DFT results

MoWTaSi$_{6}$ [I4mm], (110)-oriented surface, 6.8 Å thick layer
functional: r²SCAN
surface energy σ: 2.33 J m⁻²

LiSb$_{3}$O$_{4}$Cl$_{2}$ [Amm2], (110)-oriented surface, 5.6 Å thick layer
functional: PBEsol+D3
remark: doubtful: it includes the strain energy of another functional's geometry
surface energy σ: 0.82 J m⁻²

GaInTe$_{3}$ [Cc], (010)-oriented surface, 19.2 Å thick layer
functional: r²SCAN+SOC
remark: doubtful: it includes the strain energy of another functional's geometry
surface energy σ: 0.29 J m⁻²

InGa3AlP5 [Cm], (010) surface, 3.9 Å film
functional: HSE
surface energy σ: 0.65 J m⁻²